DFT results

compound; symmetry; functional; result
monoclinic KSr2PuO6; P2_1/c; r2SCAN+U; "Pu spin moment magnitude (with SOC) 1.13 μ_B; net μ_spin (SOC) 0.97 μB per formula unit"
orthorhombic Sr3IrIn; Pmmn; r²SCAN; "intensity reflection coefficient at 450 nm 50 %; intensity reflection coefficient at 550 nm 44 %; intensity reflection coefficient at 633 nm 45 %; intensity reflection coefficient at 650 nm 46 %"
Sr2Pd3Sn; R-3m; r²SCAN; "real part of the dielectric function at 633 nm -6.7; ε_2 at 633 nm 12"
triclinic C16H20CuMo6N6O22; P-1; r2SCAN+rVV10; "convex hull distance ΔE_hull 165 meV/atom; E_coh 5.11 eV atom⁻¹; mass density 2.94 g cm⁻³"
monoclinic BaZn2(AsO4)2; P2_1/c; r²SCAN; "electron occupation of the 5p subshell per barium atom 5.9; occupied Ba 5p band center relative to the valence band maximum -10.08 eV; electron occupation of the 3d subshell per zinc atom 9.9; occupied Zn 3d band center relative to the valence band maximum -3.66 eV; electron occupation of the 4s subshell per arsenic atom 0.5; occupied As 4s band center relative to the valence band maximum -8.19 eV"
rhombohedral Sc2VCo3; R-3m; r²SCAN; "average atomic basin volume of scandium from Bader analysis 10.6 Å³; average atomic basin volume of vanadium from Bader analysis 12.3 Å³; average atomic basin volume of cobalt from Bader analysis 16.4 Å³"
Mn3Al; Pmmm; r²SCAN; "volume dependence of the magnetic moment, ∂ln m/∂ln V 0.87; bulk modulus (K) 84.2 GPa"
monoclinic Au8Zn2Sb; C2/m; r²SCAN; "electron occupation of the 5p subshell per antimony atom 3.5; occupied Sb 5p band centre relative to E_F -3.99 eV"
rhombohedral Ni2PdPtTe6; R3; r²SCAN; "average atomic basin volume of nickel from Bader analysis 13.0 Å³; average atomic basin volume of palladium from Bader analysis 18.7 Å³; average atomic basin volume of platinum from Bader analysis 21.2 Å³; average atomic basin volume of tellurium from Bader analysis 27.9 Å³"
CaAg3Ni4O12; Im-3; r2SCAN+U; "C11 297 GPa; C12 121 GPa; C44 92.5 GPa"
tetragonal FeCuSn4; I4/mcm; r²SCAN; "PDOS(E_F) of iron 3d orbitals per eV per atom of Fe 0.55; PDOS(E_F) of copper 3d orbitals per eV per atom of Cu 0.089; PDOS(E_F) of tin 5s orbitals per eV per atom of Sn 0.044; PDOS(E_F) of tin 5p orbitals per eV per atom of Sn 0.20"
TlBa2NbO6; I4/m; r2SCAN shifted to the HSE06 gap; "refractive index extrapolated to infinite wavelength 2.16; ε_∞ 4.68; real refractive index (589 nm) 2.23; birefringence Δn at long wavelengths 0.009; optical birefringence at 589 nm 0.009; Abbe number 24"
hexagonal Sc8RhIn3; P6_3mc; r²SCAN; "interband ε_2 at 3 eV 11; interband ε_2 at 5 eV 7.5"
Ni6IrPd; P4/mmm; r²SCAN; "intraband plasma frequency 5.72 eV; rms Fermi velocity ⟨v_F²⟩^(1/2) 3.62 ×10⁵ m/s; electrical resistivity times electron MFP 7.24 ×10⁻¹⁶ Ω m²; smallest intraband plasma frequency 5.44 eV; ω_p,max 5.86 eV; ρ_0λ along the best axis 6.58 ×10⁻¹⁶ Ω m²"
northupite (Na3Mg(CO3)2Cl); -; r²SCAN; splitting of the top two valence bands 0.00 eV
Ca3Mg4Pd4; Immm; r²SCAN; "real part of the dielectric function at 633 nm -12; ε_2 at 633 nm 10"